DFT results

Q: What does HSE06 give for B_{C} in 3C-SiC (3C polytype, charge +1, spin 1, about C3v symmetry, nucleus: C with 4 Si at 1.87 to 1.89 Å, 3.08 Å from the atom with the most spin, mean of 3 alike) (remark: the ground state is unsure)?
A: The isotropic ¹³C hyperfine coupling a is 1.29 MHz, the axial ¹³C hyperfine coupling b (A∥ = a + 2b) is 1.63 MHz, the net spin on the atom (in its Voronoi cell) is 0.028 electrons, the net s spin on the atom (in its PAW sphere) is 0.001 electrons and the net p spin on the atom (in its PAW sphere) is 0.017 electrons.

Q: What does DD-PBE0 on HSE06 geometries give for Cu_{C} in cubic diamond (C) (charge +1, spin 1, about C3v symmetry, nucleus: C with 4 C at 1.52 to 1.55 Å and 1 Cu at 2.48 Å, 2.48 Å from the atom with the most spin, mean of 3 alike)?
A: The isotropic ¹³C hyperfine coupling a is -6.38 MHz, the axial ¹³C hyperfine coupling b (A∥ = a + 2b) is 0.86 MHz and the net spin on the atom (in its Voronoi cell) is 0.002 electrons.